Calculated properties

Task: estimate the DFT (r2SCAN) result for the (0001) surface of Sm2Co7B3 (P6/mmm, No. 191) (top layer SmCo2, then 3 Co).
Answer: E$_{vac}$ − E$_{F}$ 3.7 eV

Task: estimate the DFT (r2SCAN) result for the orthorhombic Sr$_{2}$GaSi$_{3}$ (001) surface (No. 25) (terminated by half a plane of Sr, with Si, Si, Sr and Si beneath).
Answer: E$_{vac}$ − E$_{F}$ 2.5 eV

Task: estimate the r2SCAN+rVV10 result for the (0001) surface of Ca5Sb3 (P63/mcm) (ending in Ca3Sb3 over 2 Ca).
Answer: E$_{vac}$ − E$_{F}$ 3.5 eV

Q: What does DFT (r2SCAN) give for the tetragonal Sr$_{2}$RhO$_{4}$ (101) surface (No. 139) (Sr-terminated, with O beneath)?
A: The E$_{vac}$ − E$_{F}$ is 2.0 eV.

Q: What does DFT (r2SCAN) give for the orthorhombic ZrRhZn (001) surface (No. 63) (Zn-terminated, with ZrRh beneath)?
A: The E$_{vac}$ − E$_{F}$ is 4.2 eV.

Q: What does DFT (r2SCAN) give for the orthorhombic VAu$_{5}$ (110) surface (No. 65) (Au-terminated, with V beneath)?
A: The E$_{vac}$ − E$_{F}$ is 4.7 eV.

Task: estimate the DFT (r2SCAN) result for the cubic Y$_{4}$PdGa$_{12}$ (100) surface (No. 229) (terminated by half a plane of Ga, with PdGa$_{8}$ beneath).
Answer: E$_{vac}$ − E$_{F}$ 4.3 eV

Q: What does DFT (r2SCAN) give for the tetragonal Sc$_{2}$Pd$_{2}$In (110) surface (No. 127) (terminated by 2 In, with Sc beneath)?
A: The E$_{vac}$ − E$_{F}$ is 4.4 eV.

Q: What does DFT (r2SCAN) give for the (0001) surface of HfPtAl (P-62c) (ending in Hf3Pt over Pt)?
A: The E$_{vac}$ − E$_{F}$ is 3.8 eV.

Task: estimate the DFT (r2SCAN) result for the (010) surface of YNi4Si (Cmmm) (ending in YSi over Ni).
Answer: E$_{vac}$ − E$_{F}$ 3.4 eV

Task: estimate the DFT (r2SCAN) result for the (100) surface of ScCu4Sn (F-43m) (ending in half a plane of Sc over 2 Cu).
Answer: E$_{vac}$ − E$_{F}$ 3.8 eV

Task: estimate the r2SCAN+rVV10 result for the tetragonal LaSbOSe$_{2}$ (001) surface (No. 129) (Se-terminated, with Sb beneath).
Answer: E$_{vac}$ − E$_{F}$ 4.9 eV

Q: What does r2SCAN+rVV10 give for the monoclinic Y$_{6}$Bi$_{2}$SbTe$_{3}$ (001) surface (No. 12) (Y-terminated, with Te beneath)?
A: The E$_{vac}$ − E$_{F}$ is 3.3 eV.

Q: What does DFT (r2SCAN) give for the orthorhombic La$_{2}$Rh$_{2}$Ga (110) surface (No. 64) (terminated by half a plane of Ga, with LaRh beneath)?
A: The E$_{vac}$ − E$_{F}$ is 3.0 eV.

Task: estimate the DFT (r2SCAN) result for the tetragonal FeCo$_{3}$Al$_{2}$ (100) surface (No. 123) (terminated by half a plane of Co, with FeAl$_{2}$ beneath).
Answer: E$_{vac}$ − E$_{F}$ 4.1 eV

Q: What does DFT (r2SCAN) give for the (103) surface of Mg4In2N (I41/amd) (ending in Mg (out of Mg2In) over MgIn (out of Mg2In) and Mg2InN)?
A: The E$_{vac}$ − E$_{F}$ is 3.6 eV.